| crystal | symmetry | system | method | remark | result |
|---|---|---|---|---|---|
| bare Ru(0001) | - | reaction SiMe3(NHSiMe3) → Si2C5H16N* + CH3* (SiMe3(NHSiMe3) = hexamethyldisilazane), 1.01 nm² cell | rev-vdW-DF2//r2SCAN+rVV10 | r2SCAN+rVV10 missed its lab check on barriers | activation barrier relative to the adsorbed state 0.57 eV; transition-state level, with the zero of energy at the separated reactants -0.18 eV |
| *SiIN(CH3)2 → *SiN(CH3)2 + *I on t-MoSi2(112) (tetragonal phase, Si-terminated) | - | - | harmonic transition-state theory on optB88-vdW//rev-vdW-DF2 | the same calculation in rev-vdW-DF2 missed its lab check on barriers | log10 of the forward rate coefficient in s⁻¹ at 200 °C 10.8; log10 of the forward rate coefficient in s⁻¹ at 300 °C 11.0; log10 of the forward rate coefficient in s⁻¹ at 400 °C 11.2; log10 of the reverse rate constant in s⁻¹ at 300 °C, per site at unit coverages 9.6 |
| H/Si(100)-(2×1) at 1 ML coverage (one H on each dimerized Si) | - | band of the antisymmetric C-H stretch of CH2 bonded to C and Si (mixed with the antisymmetric C-H stretch of CH2 bonded to two C; one mode per cell) at the reacting site after the step Si-H* + Si(nPr)(OMe)3 → Si-Si(nPr)(OMe)2* + MeOH, 1.2 nm² cell | PBEsol | not checked against measurements; the product may have lower forms | surface-normal component of the infrared intensity per cell 3.3 km/mol |
| NH2/H-terminated AlN(10-10) (one NH2 on each top-layer Al, one H on each top-layer N) | - | Al atom (in AlClH2N; bonded to N and Cl, and to 2 N of the surface) of the adsorbed product of the step N-AlMeCl* + NH3 → N-AlCl(NH2)* + CH4 (earlier: AlMe2Cl monomer binds at N-H and loses Me as CH4), coverage 1.08 per nm² | r2SCAN+rVV10 | the product may have lower forms | interatomic distance between bonded Al and N atoms 1.81 angstrom; interatomic distance between bonded Al and Cl atoms 2.19 angstrom; shortest Al–N bond length to the surface 1.89 angstrom; longest Al–N bond length to the surface 1.92 angstrom; Δz above the uppermost heavy atom of the adsorbate-free surface 0.1 angstrom |
| amorphous In-Ga-Zn oxide (In:Ga:Zn = 3:1:1) | - | In atom (with a share of the trapped electrons; neighbours O at 2.12, 2.23, 2.25 and 2.28 Å; H at 2.03 Å; nearest metal Ga at 2.76 Å; 1.98 Å from the defect) at an O vacancy holding one H (charge -1; as H on metal; the missing O was bonded to 3 In and 1 Ga; nearest metals Ga at 1.4 Å, In at 2.0 Å, In at 2.5 Å, In at 3.6 Å and Ga at 3.9 Å) | r2SCAN | a learned potential made the glass; metals trap two of the electrons, and in HSE06 such forms are almost never as stable as charge +1 | s-electron gain inside the atomic sphere vs. the same atom with no defect 0.08 |
| monoclinic HfO2 | - | gold interstitial (Au_i), in its lowest form at each charge | r2SCAN | a doubtful state; not checked against measurements | (+1/-1) CTL above the VBM 2.95 eV; pressure coefficient of ε(+1/-1) − EV 6 meV/GPa; pressure coefficient of the (+1/-1) transition level relative to the conduction band, as depth below the CBM -1 meV/GPa |
| TiCu2P | I41/amd, no. 141 | r2SCAN structure | HSE06 + Boltzmann transport with a constant relaxation time | the same calculation in r2SCAN missed its lab check on Hall coefficients for a constant mean free path; the mean Hall coefficient's sign depends on the scattering that is assumed | ordinary RH at 295 K (H ∥ a, low-field limit, negative if electron-like) 0.342 ×10⁻¹⁰ m³/C; ordinary weak-field Hall coefficient at 295 K with the field along the c axis (negative for electron-like carriers) -0.553 ×10⁻¹⁰ m³/C; directional mean of the ordinary Hall coefficient for ωcτ ≪ 1 at 295 K (RH < 0 for electrons) 0.044 ×10⁻¹⁰ m³/C |
| Ta_Al at the 180° (10-10) domain wall in wurtzite AlN | - | the zigzag inversion boundary IDB*, charge +2, one defect per 93 Å² of wall | r2SCAN on r2SCAN+rVV10 geometries | not checked against measurements; uncorrected for its images' field, which can attract the wall | defect binding energy at the domain wall, where positive values favour binding 0.106 eV; absolute energy difference between the two domains 0.000 eV |
| bare (111)-oriented copper surface | - | ordered monolayer of the carboxylic acid C12H22O2 (R-COOH → RCOO* + ½ H2, R = undec-10-enyl), 5.21 molecules per nm², 2 per cell | rev-vdW-DF2 | this kind of calculation missed its lab check; such tilts were far too large | average tail tilt angle from the surface normal 25.5 degrees |
| InGaZnO4 quenched into the amorphous state at 3 K ps⁻¹ | - | Ga atom (bonded to 4 O; 2.45 Å from the defect) at interstitial H (charge -1; as a hydroxyl; nearest metals Ga at 2.4 Å, Ga at 2.5 Å, Zn at 2.5 Å, Ga at 2.8 Å and In at 2.8 Å) | r2SCAN | not checked against measurements; a learned potential made the glass; the structure isn't a minimum in HSE06; metals trap two of the electrons, and in HSE06 such forms are almost never as stable as charge +1; includes a lasting rearrangement of the glass; without the cell's charged background, about 0.2 eV higher per unit of positive charge; with the core hole its sign may differ | Ga 1s binding energy shift in the initial-state approximation, relative to the Ga mean in the pristine film -0.09 eV; defect-induced initial-state shift in the Ga 1s binding energy of the same atom -0.31 eV |
| ionizing collision of an electron with a free HNC molecule producing CN + H⁺ + 2e | - | parent molecule: hydrogen isocyanide | B2GP-PLYP-D3(BJ)//ωB97X-D3(BJ) | this method's mean absolute error is over its lab check's limit | thermochemical threshold at 0 K 18.43 eV |
| interstitial hydrogen in amorphous indium gallium zinc oxide (In:Ga:Zn = 1:3:6) | - | 154-atom sample no. 7 | HSE06 | a learned potential made the glass; not checked against measurements; the RPA puts such levels lower in energy | conduction band minimum minus the (+1/-1) transition level from the lowest formation energy over sites in each charge state (only the hydride included for -1) -0.35 eV; +1/-1 transition level depth below the conduction band edge, from the global-minimum site of each charge state -0.24 eV |
| an adlayer of PhEt on Mo(110) | - | 1.12 nm² cell, PhEt: ethylbenzene | optB88-vdW//rev-vdW-DF2 | not checked against measurements | mean energy of adsorption per adsorbed species at 0.9 nm⁻² (more negative = stronger binding, zero = unbound) -2.48 eV; mean energy of adsorption per adsorbed species at 1.8 nm⁻² (more negative = stronger binding, zero = unbound) -2.40 eV; mean energy of adsorption per adsorbed species at 2.7 nm⁻² (more negative = stronger binding, zero = unbound) -1.93 eV |
| beta-Si3N4 | - | nitrogen-site selenium (Se_N), in its lowest form at each charge | HSE06 | a doubtful state; its two charges lie on unlike sites or axes; not checked against measurements | (+1/-1) CTL above the VBM 3.84 eV; pressure coefficient of ε(+1/-1) − EV 4 meV/GPa; pressure coefficient of the (+1/-1) transition level relative to the conduction band, as depth below the CBM 9 meV/GPa |
| rhombohedral LiNbO3 | R3c, no. 161 | oxygen-site sulfur (S_O) | r2SCAN | this charge state isn't settled | Bader charge on S for defect charge state q = -1 -1.08 e |
| a-In–Ga–Zn–O with cation ratio In:Ga:Zn = 2:1:1 | - | O atom (bonded to 1 In, 1 Ga and 1 Zn; 3.88 Å from the defect) at an O vacancy holding one H (charge +1; as H on metal; the missing O was bonded to 2 In and 2 Zn; nearest metals Zn at 1.8 Å, Zn at 2.0 Å, In at 2.3 Å, In at 2.6 Å and Ga at 3.4 Å) | r2SCAN | such values missed their lab check; a learned potential made the glass; the sign means little, as η is near 1 | NQCC C_Q for ¹⁷O 4.22 MHz; asymmetry parameter of the nuclear quadrupole interaction 0.90 |